[r²SCAN+rVV10] hydrogenated amorphous silicon carbonitride (SiCN:H) with 39% H (modelled as Si36N22C28H54), reaction Si-C + NH3 → Si-NH2 + H-C of one molecule with one Si-C bond, at one 1.85 Å bond picked as typical, with the attacked Si bonded to 1 H, 1 N and 2 C, and the leaving C to 1 H and 3 Si at angles of 106°, 110° and 116° to the bond, with the molecule beside it, before it reacts (remark: the glass is a bond-switching model): net charge on the attacked Si by Bader partitioning = 2.83 e, Bader charge on the leaving C atom = -2.13 e, Bader charge of the molecule-derived N = -1.21 e, Bader effective charge of the H atom that undergoes transfer = 0.38 e
[r²SCAN+rVV10] organosilicate glass (SiCOH) in porous form (methyl:Si = 2:3, cell formula Si₂₇C₁₈O₄₅H₅₄), reaction Si-CH3 + HCl → Si-Cl + CH4 of one molecule with one Si-CH3 bond, at one 1.84 Å bond picked for a low transition state, with the attacked Si bonded to O at 1.61, O at 1.63, O at 1.63 and C at 1.84 Å, and the leaving C to 3 H and 1 Si at angles of 111°, 111° and 112° to the bond, with the molecule beside it, before it reacts (remark: the glass is a bond-switching model): net charge on the attacked Si by Bader partitioning = 3.16 e, Bader charge on the leaving C atom = -0.74 e, Bader charge of the molecule-derived Cl = -0.40 e, Bader effective charge of the H atom that undergoes transfer = 0.37 e